First-principles data

With r2SCAN+rVV10, we obtain for TlPu₂Br₆ (P3̄1m) an electron mass (in the ab plane) of 36 m_e. Calculations on CsVP₂O₇ (P2₁/c) with r2SCAN+U yield an electron mass (along c) of 4.9 m_e and an electron mass (along b) of 8.2 m_e. Calculations on Hg3AsS4Cl (P63mc) with r2SCAN meta-GGA yield an electron mass (in the ab plane) of 0.28 m_e and an electron mass (along c) of 1.5 m_e. Calculations on Sb₂SeS₂ (Pnma) with r2SCAN+rVV10 yield an electron mass (along b) of 0.089 m_e, an electron mass (along c) of 0.87 m_e and an electron mass (along a) of 1.0 m_e. With r2SCAN+rVV10, we obtain for BaSe2 (C2/c) an electron mass (along a) of 0.13 m_e, an electron mass (along b) of 0.46 m_e and an electron mass (normal to the ab plane) of 5.4 m_e. With r2SCAN meta-GGA, we obtain for RuMo₂Se₄ (P1) an electron mass (at 8° from [01−1]) of 1.5 m_e, an electron mass (at 6° from [1−1−1]) of 5.9 m_e and an electron mass (at 24° from [110]) of 8.0 m_e. Calculations on RbFeAs2O7 (P-1) with r2SCAN+U yield an electron mass (at 5° from [011]) of 38 m_e. Calculations on CrTa₂F₁₂ (P1̄) with r2SCAN+U+rVV10 yield an electron mass (at 10° from [01−1]) of 9.6 m_e and an electron mass (at 21° from [011]) of 20 m_e. With r2SCAN+rVV10, we obtain for C18H10Cd2N4O12 (C2/m) an electron mass (along a) of 4.6 m_e and an electron mass (along b) of 21 m_e. With r2SCAN+U+rVV10, we obtain for Fr₂NiCl₄ (I4/mmm) an electron mass (in the ab plane) of 2.3 m_e. With r2SCAN meta-GGA, we obtain for LiAsSeS (Pm) an electron mass (along b) of 0.063 m_e, an electron mass (at 11° from a) of 0.24 m_e and an electron mass (at 11° from the normal to the ab plane) of 0.87 m_e. Calculations on CuAu3F9 (C2221) with r2SCAN meta-GGA yield an electron mass (along c) of 0.62 m_e, an electron mass (along b) of 1.8 m_e and an electron mass (along a) of 5.7 m_e. Calculations on terbium oxysulfide (P3̄m1) with r2SCAN meta-GGA yield an electron mass (in the ab plane) of 0.60 m_e and an electron mass (along c) of 0.82 m_e. With r2SCAN meta-GGA, we obtain for LaSbF₈ (P2₁/m) an electron mass (at 11° from [10−1]) of 0.95 m_e, an electron mass (along b) of 0.96 m_e and an electron mass (at 18° from [101]) of 1.4 m_e. With r2SCAN+rVV10, we obtain for K3YAc2S6 (C2/m) an electron mass (along b) of 0.55 m_e, an electron mass (at 14° from the normal to the bc plane) of 0.59 m_e and an electron mass (at 14° from c) of 0.71 m_e. Calculations on Sr3NiPtO6 (R-3c) with r2SCAN+U yield an electron mass (in the ab plane) of 19 m_e and an electron mass (along c) of 4.0 m_e. Calculations on Ag₂SnGeS₄ (Pmn2₁) with r2SCAN meta-GGA yield an electron mass (along c) of 0.55 m_e, an electron mass (along a) of 0.62 m_e and an electron mass (along b) of 1.8 m_e. Calculations on Ra₂US₄ (Pbam) with r2SCAN+rVV10 yield an electron mass (along c) of 2.0 m_e, an electron mass (along a) of 4.2 m_e and an electron mass (along b) of 7.9 m_e. With r2SCAN meta-GGA, we obtain for BaLa₂WO₇ (P2₁/c) an electron mass (along b) of 1.4 m_e, an electron mass (at 6° from c) of 5.7 m_e and an electron mass (at 6° from the normal to the bc plane) of 15 m_e. With r2SCAN+U+rVV10, we obtain for Na2TlCrBr6 (R3) an electron mass (in the ab plane) of 1.6 m_e and an electron mass (along c) of 2.0 m_e. With r2SCAN+rVV10, we obtain for AuInS₂ (Ibam) an electron mass (along a) of 0.40 m_e, an electron mass (along c) of 0.42 m_e and an electron mass (along b) of 0.42 m_e. Calculations on C₂₆H₃₀Cu₂N₄O₁₀ (P1̄) with r2SCAN+rVV10 yield an electron mass (at 7° from a) of 41 m_e. With r2SCAN+rVV10, we obtain for CuInHfTe₃ (Cmcm) an electron mass (along a) of 0.15 m_e, an electron mass (along c) of 0.68 m_e and an electron mass (along b) of 1.6 m_e. Calculations on Fr2KBr3 (P-3m1) with r2SCAN+rVV10 yield an electron mass (in the ab plane) of 0.35 m_e and an electron mass (along c) of 0.38 m_e.